First-principles data

Task: estimate the vdW-DF-cx result for Hf2Br6Cl (space group P-1, #2).
Answer: volume 30.3 Å³/atom

Q: What does r²SCAN give for TbMgRh (space group P-62m)?
A: The volume is 20.5 Å³/atom.